Compound  Space group  System  observed  Method  Remark  Result
rhombohedral PbCd3S2Te2  R3m, #160  keeping the Cd3HgS2Te2 lattice  -  HISS+SOC  -  calculated E_gap 1.3 eV
orthorhombic CS2 (carbon disulfide)  Pnma, #62  under an applied pressure of 1.5 GPa  -  HSE06+D3  -  calculated minimum direct band gap 3.866 eV
cubic Mg-Nb-Rh compound MgNbRh2  Fm-3m, #225  keeping the MgNbFe2 lattice  -  r2SCAN  doubtful  density of states within about 0.2 eV of the Fermi energy 0.763 states/eV per atom; elastic stiffness coefficient c11 183.6 GPa; elastic stiffness coefficient c44 81.15 GPa
monoclinic Sr2CuWO6 (strontium copper tungstate)  C2/m, #12  -  -  OFR2  doubtful: the gap is so narrow that the bands may be crossed or inverted  calculated E_gap 0.1 eV
PtCo2Ni9  P4/mmm  at 4 GPa  -  HSE06  doubtful: the cell isn't fully relaxed  net spin moment 1.0 μB/atom
monoclinic Zn3MgS3Se  Cm, #8  -  -  PBEsol  -  unit cell dimension a 14.37 Å; b lattice parameter 3.890 Å; lattice parameter c 6.726 Å; mass density 3.942 g/cm3; mean nearest-neighbor separation 2.351 Å; β (conventional cell) 117.5 degrees
Ca3In2O6  I4/mmm  -  -  PBEsol  -  lowest optical phonon frequency at Γ (imaginary shown as negative) -157.3 cm^-1; average electronic part of the relative permittivity 4.330; threshold energy for strong absorption (10 per micrometer) 3.746 eV; R at 589 nm 16.63 %; n(589 nm) 2.352; 589 nm extinction coefficient 0.223
rhombohedral ZnHg3Se2Te2  R3m, #160  -  -  PBEsol  -  formation energy -0.2 eV atom⁻¹
tetragonal Y-Zr-Mn compound YZr4Mn5  P4/mmm, #123  -  -  PBEsol  -  volume 16 Å^3/atom
hexagonal BS (boron monosulfide)  P63/mmc, #194  -  -  HSE06  doubtful: it includes the strain energy of another functional's geometry  structural energy difference relative to the R-3m form 1494 meV per atom
cubic HfK2PoO6  Fm-3m, #225  -  -  r2SCAN  -  unit cell dimension a 8.194 Å; mass density 6.782 g/cm3; mean nearest-neighbor separation 2.210 Å
tetragonal calcium zirconium nitride CaZrN2  I41/amd, #141  -  -  HSE06  -  CBM effective mass 0.20 mₑ
C20H14N4  P-1  at 1.5 GPa  -  r2SCAN+D3(BJ)  doubtful  CBM effective mass 1.83 mₑ
Yb3Ag2HgGe3  Ima2  -  -  PBEsol  doubtful: the average over energy may be far from the value at the Fermi level itself, and can even change the other way  density of states within about 0.4 eV of the Fermi energy 4.372 states/eV per atom
monoclinic Ga4In2SeS5  Cm, #8  -  -  GW (G0W0 from r2SCAN)  -  calculated E_gap 2.3 eV
monoclinic scandium bismuth selenide ScBiSe3  P21/m, #11  -  -  r2SCAN  -  lowest optical phonon frequency at Γ (imaginary shown as negative) 35.89 cm^-1; average electronic part of the relative permittivity 9.787; isotropically averaged refractive index n(λ → ∞) 3.128
triclinic strontium calcium indium arsenide SrCa2In2As4  P-1, #2  atomic ordering with C2/m symmetry  -  PET-OMAD-S (machine-learned potential)  -  volume 28 Å^3/atom
trigonal Sr-Mg-Ag-In compound SrMgAg2In2  P-3m1, #164  -  -  WC  -  density of states within about 0.2 eV of the Fermi energy 0.427 states/eV per atom
monoclinic iron titanium silicide FeTi2Si2  C2/m, #12  under biaxial strain of -3% in the (001) plane  -  r2SCAN  -  volume 13 Å^3/atom
Ga2S3  R-3m  at 1.5 GPa  Ga2S3 (Cc) at ambient pressure: band gap = 2.8 eV  HSE06+D3(BJ)  -  calculated minimum direct band gap 1.397 eV
rhombohedral Mg-Rh-Al compound Mg2RhAl3  R-3m, #166  under an applied pressure of 10 GPa  -  PET-OMat-S (machine-learned potential)  -  bulk modulus K 138 GPa
hexagonal Nb-Zn-Ga compound NbZnGa  P63/mmc, #194  -  -  HSE06  doubtful: it includes the strain energy of another functional's geometry  formation energy -0.1 eV atom⁻¹
hexagonal Mg-Ir-Pt-Al compound Mg4IrPtAl2  P-6m2, #187  under an applied pressure of 4 GPa  -  WC  -  volume 17 Å^3/atom
monoclinic manganese bismuth sulfide MnBi2S4  C2/m, #12  FM  -  WC  -  CBM effective mass 0.31 mₑ